Simulation summary

atomic I coadsorbed with a pre-existing Ni adlayer (15.6 atoms nm⁻²) on Si-terminated NiSi2(111), 1.15 nm² of surface per periodic cell by rev-vdW-DF2 => shortest bond from adsorbate I to surface Ni 2.69 Å, shortest bond from adsorbate I to surface Si 3.09 Å